Within MACE-MPA-0 (machine-learned potential), VPtTe4 [P2/m] ((001) plane strained biaxially by +1.2%) is found to have an average volume per atom of 27.6 Å³ per atom.